La2Pt4Al3Si in P-4m2, Pd substituting for Pt (site 1 of 3), 1 in 16
functional: r²SCAN
energy of substitution: 0.52 eV

MoNb2Si2 in P4/mbm, no. 127
functional: GGA-PBEsol
D(E) averaged from about 0.4 eV below to about 0.4 eV above E_F: 0.625 states/eV per atom
shear modulus (VRH average): 128.4 GPa
polycrystalline Young's modulus (Hill): 322.2 GPa
single-crystal elastic constant C11: 392.5 GPa
single-crystal elastic constant C12: 146.0 GPa
single-crystal elastic constant C13: 149.0 GPa

C6TiZr5 in C2/m, no. 12
functional: r²SCAN
a-axis length: 14.34 Å
b-axis length: 3.295 Å
cell parameter along the c axis: 6.585 Å
calculated density: 6.316 g/cm3
mean nearest-neighbour (NN) spacing: 2.295 Å
cell angle beta (conventional cell): 103.3 deg

HfPdIn in P31m, Sn substituting for In, 1 in 9
functional: HSE
D(E) averaged from about 0.4 eV below to about 0.4 eV above E_F: 0.359 states/eV per atom